## amorphous InGaZnO4 (cooled at 270 K/ps), Ga atom (bonded to 4 O at 1.81 to 1.86 Å), defect-free, quenched sample 6
HSE06 on r²SCAN geometries results
remark: such values missed their lab check; a learned potential made the glass
C_Q (e²qQ/h) of ⁷¹Ga: 15.9 MHz